First-principles data

ωB97M-V//r²SCAN+rVV10 gives the etch reaction AlF3(s) + 2 HNMe2(g) → AlF(NMe2)2(g) + 2 HF(g) of crystalline AlF3 (space group R-3c) (remark: only r2SCAN+rVV10 has a lab check's verdict) a net reaction energy per atom removed of 5.21 eV.

ωB97M-V//r²SCAN+rVV10 predicts that an inhibitor layer of 1,3-diisopropylimidazol-2-ylidene (bound by IiPr + H* → C9H17N2*) on a-SiO2 with a surface OH coverage of 4.1 per nm² (lateral cell area: 1.45 nm²) (remark: r2SCAN+rVV10 missed its lab check on layers' densities and losses; one more molecule would fit; one patch of a glass that a learned potential made; the slab has a lower form) has a ΔE per molecule added, θ = 0 → 0.7 nm⁻² of -2.44 eV and a ΔE per molecule added, θ = 0.7 → 1.4 nm⁻² of -1.71 eV.

r2SCAN predicts that Ru(Ga) in zinc-blende AsGa (space group F-43m) (spin-polarized, total moment 0 μB at charge state +1 and 1 μB at charge state 0) has a configuration-coordinate difference ΔQ between the q = +1 and q = 0 equilibrium geometries of 2.37 amu^½ Å and a maximum ionic displacement between the +1 and 0 charge states of 0.12 angstrom.

transition-state theory on r²SCAN+rVV10 predicts that the reaction GeH4 → GeH3* + H* (opening one of the surface's Si-Si bonds) on H-capped silicon (100)-(2×1) surface, one H on each atom of the dimers (supercell area 1.18 nm², p_gas = 10 Pa) (remark: this method missed its lab check on sticking probabilities) has a common logarithm of the net per-site reaction rate in s⁻¹ at 150 °C, competition from other reactions ignored of -23.2, a common logarithm of the net per-site reaction rate in s⁻¹ at 250 °C, competition from other reactions ignored of -18.3, a common logarithm of the net per-site reaction rate in s⁻¹ at 350 °C, competition from other reactions ignored of -14.9 and a common logarithm of the net per-site reaction rate in s⁻¹ at 450 °C, competition from other reactions ignored of -12.5.

HSE06 on r²SCAN geometries predicts that a Zn atom (neighbours O at 1.93, 1.99 and 2.17 Å; H at 1.60 Å; nearest metal Ga at 2.82 Å; 1.6 Å from the defect) at an O vacancy holding one H (charge -1; as H on metal; the missing O was bonded to 2 In, 1 Ga and 1 Zn; nearest metals Zn at 1.9 Å, In at 2.0 Å, In at 2.5 Å, Ga at 2.6 Å and Zn at 3.2 Å) in non-crystalline In–Ga–Zn oxide with [In]:[Ga]:[Zn] = 2:1:2 (remark: such values missed their lab check; a learned potential made the glass; metals trap two of the electrons, and in HSE06 such forms are almost never as stable as charge +1) has a ⁶⁷Zn quadrupolar coupling constant C_Q of 31.7 MHz and an asymmetry parameter of the nuclear quadrupole interaction of 0.59.

r2SCAN predicts that a Zn atom (bonded to 4 O; 3.83 Å from the defect) at interstitial H (charge +1; as a hydroxyl; nearest metals Zn at 2.3 Å, Ga at 2.5 Å, Zn at 2.6 Å, Ga at 2.7 Å and Zn at 3.4 Å) in InGaZnO4 with an amorphous structure (remark: not checked against measurements; a learned potential made the glass; without the cell's charged background, about 0.2 eV higher per unit of positive charge; with the core hole its sign may differ) has a Zn 1s binding energy shift in the initial-state approximation, relative to the Zn mean in the pristine film of -0.01 eV and an initial-state ΔBE(Zn 1s) vs. the same atom without the defect of 0.04 eV.

CCSD(T)//ωB97X-D3(BJ) predicts that gaseous TeCl(SH) (name: chloro(sulfanyl)tellurium) (remark: not checked against measurements) has an IP_vert of 8.79 eV, an adiabatic ionization energy of 8.60 eV, a VEA of 0.53 eV, an adiabatic electron affinity Eea of 1.97 eV and a first VDE of the corresponding monoanion of 3.46 eV.

PBEsol gives Y,Gd-codoped m-HfO2 (P21/c), 3.12% Y and 3.12% Gd per cation site, compensating V_O on 1.56% of O sites (unstressed, disorder represented by a single Hf30YGdO63 quasirandom cell) (remark: not checked against measurements) a short lattice constant of the pseudocubic cell of 5.118 angstrom, an intermediate pseudocubic lattice parameter of 5.196 angstrom and a largest pseudocubic lattice parameter of 5.287 angstrom.

ωB97M-V/SMD//B3LYP-D4 with 12 explicit outer waters predicts that [Ga(C2O4)(OH)(H2O)3] in water (octahedral, singlet, ligand bound by 2 carboxyl O; ligand, in any protonation state: oxalate) has a combined IAO charge of all outer-sphere H2O molecules of 0.14 e.

r²SCAN-D4/SMD//B3LYP-D4 predicts that OH⁻-induced splitting of Ge(SiH3)3-SiH3 (SiGe model cluster) at its Ge–Si bond under aqueous conditions (direct mechanism with no adduct intermediate, 3 additional explicit waters, etchant concentration 1 mol/L) (remark: this method missed its lab check; the change with temperature is unreliable; ωB97M-V's barriers for Ge and SiGe are far above those from measured etch rates) has a log10(k_Eyring/s⁻¹) per bond at 80 °C with 1 mol/L etchant of -6.8.

ωB97M-V//r²SCAN+rVV10 predicts that GaMe3 adsorbed on chlorinated rutile TiO2(110), with 2.6 terminal Cl and 2.6 bridging Cl per nm² (0.87 intact molecules per nm²) (remark: not checked against measurements; depends on the slab's thickness; at best metastable, as a reacted form is lower in r2SCAN+rVV10) has an adsorption energy E_ads (negative = exothermic) of -0.88 eV.

ωB97M-V//ωB97X-D3(BJ) predicts that the gas-phase ion-pair formation e⁻ + Hf(OMe)4(CO) → Hf(OMe)3(CO)⁺ + OCH3⁻ + e⁻ (remark: not checked against measurements) has an Eth (thermochemical, 0 K) of 8.56 eV.